{"formula": "WMo3Te8", "sg": "R3m", "xc": "HSE06", "calculated direct band gap [eV]": 1.45}
{"formula": "C5Ti4Zr", "sg": "C2/m", "xc": "r²SCAN", "bulk modulus K [GPa]": 251}
{"formula": "LaO7Sn2Y(011) surface", "sg": "Imma", "xc": "r²SCAN", "surface energy [J m⁻²]": 1.31}
{"formula": "AgInMg2Se4", "sg": "Cm", "xc": "r²SCAN+rVV10", "bulk modulus K [GPa]": 47}
{"formula": "MgB2C", "sg": "Cmmm", "case": "spin-orbit: if heavy", "xc": "r²SCAN", "electrical resistivity of a square nanowire 8 nm wide at 300 K (r2SCAN, with any SOC correction) [μΩ cm]": 22.2}
{"formula": "Mg2Ti3WN6", "sg": "R3m", "xc": "r²SCAN", "bulk modulus K [GPa]": 259}
{"formula": "GeS", "sg": "Cmcm", "xc": "r²SCAN+D4", "density [g cm⁻³]": 3.57, "E_hull (compound itself excluded from the hull) [meV atom⁻¹]": 28, "measured": "GeS (amorphous): density 3.31 g/cm³ (freshly precipitated powder)"}
{"formula": "C15 V2Zr", "xc": "PBEsol", "heat of formation [eV/atom]": 0.04}
{"formula": "Ga3InO6", "sg": "R3", "case": "carriers: electrons", "xc": "a model fitted to full electron-phonon transport (PBEsol, on bands fitted to HSE06's)", "peak directionally averaged thermoelectric power factor for electrons, predicted by a model fit to full matrix elements [μW/(cm K²)]": 4.9}
{"formula": "HN4Sc5", "sg": "I4/m", "xc": "r²SCAN", "magnetic moment [μB/atom]": 0.00}
{"formula": "Cu3O7PbTi2", "sg": "P63/mcm", "xc": "r²SCAN", "G [GPa]": 50, "elastic modulus (E) [GPa]": 134}
{"formula": "Hg11S12Zn", "sg": "P1", "case": "temperature: 300", "xc": "Boltzmann equation in r²SCAN", "r2SCAN Boltzmann-equation mean phonon linewidth relative to frequency at 300 K [%]": 11.38}
{"formula": "Hf4GaSnC2", "sg": "P-6m2", "case": "(0001) surface", "xc": "PBEsol", "surface energy [J m⁻²]": 2.03}
{"formula": "CdK2Sn", "sg": "Cmcm", "case": "temperature: 600, bands: hse06, carriers: electrons, doping: 19", "xc": "perturbation theory (r²SCAN)", "ε_∞ (AMSET input)": 10.8}
{"formula": "magnesium nitride (Mg3N2)", "sg": "P-3m1", "xc": "r²SCAN", "G [GPa]": 49, "elastic modulus (E) [GPa]": 130}
{"formula": "C12Mo4Re3W5", "sg": "Amm2", "xc": "Meep, on r²SCAN", "wire-grid polarizer transmittance at 365 nm [%]": 58}
{"formula": "Ag4Li5Sb3(100) surface", "sg": "I-4m2", "xc": "r²SCAN", "surface energy [J m⁻²]": 0.51}
{"formula": "PbSnPoTe", "sg": "R3m", "xc": "r²SCAN+rVV10", "heat of formation [eV/atom]": -0.30}
{"formula": "Cr3ReB8", "sg": "Pm", "xc": "r²SCAN", "volume [Å^3/atom]": 8.0}
{"formula": "Li3Zr2NbIrPt2Ga3", "sg": "Imm2", "xc": "r²SCAN", "bulk modulus K [GPa]": 153}
{"formula": "BiSTe2", "sg": "Cmcm", "xc": "r²SCAN+rVV10, from the Fermi surface", "average plasma frequency [eV]": 5.99}
{"formula": "AuAlSnTe4", "sg": "I-4", "case": "temperature: 600, bands: hse06, carriers: holes, doping: 19", "xc": "phonons at Γ and the response to a field (r²SCAN+rVV10)", "low-frequency dielectric constant used as input to AMSET": 14.3, "ħω_po [meV]": 18}
{"formula": "InPSeSi", "sg": "R3m", "xc": "r²SCAN+rVV10", "heat of formation [eV/atom]": -0.27}
{"formula": "HHgNbSe2", "sg": "P-6m2", "xc": "r²SCAN+rVV10", "volume [Å^3/atom]": 19.3}
{"formula": "As2S", "sg": "Cmcm", "xc": "r²SCAN+rVV10", "calculated energy band gap [eV]": 0.21}
{"formula": "Cu2La2O5", "sg": "Pnma", "case": "temperature: 300", "xc": "r²SCAN+U", "relative weight of four-phonon processes in the scattering of heat-conducting phonons at 300 K (r2SCAN+U Boltzmann transport) [%]": 7.5, "phonon mean free path at 50% cumulative lattice thermal conductivity at 300 K (BTE, r2SCAN+U) [nm]": 20.9}
{"formula": "Zn2SnAs2I2", "sg": "P-4m2", "xc": "HSE06", "calculated direct band gap [eV]": 1.70}
{"formula": "Ba16NiSi29Zn2", "sg": "Pmm2", "xc": "PBEsol", "heat of formation [eV/atom]": -0.44}
{"formula": "BiFe2GdO6", "sg": "Pmn21", "xc": "TASK", "calculated smallest vertical gap minus fundamental gap at the TASK level [eV]": 0.12}
{"formula": "Mo4O8Si", "sg": "F-43m", "case": "temperature: 300", "xc": "r²SCAN", "κ_L along c at 300 K (r2SCAN-BTE) [W/mK]": 31.25}
{"formula": "AlSn3Sr2", "sg": "R3m", "xc": "linear response in r²SCAN", "electron-phonon coupling parameter λ_el-ph": 0.35}
{"formula": "Bi3Sb6Sn", "sg": "P1", "xc": "r²SCAN+rVV10", "volume [Å^3/atom]": 32.1}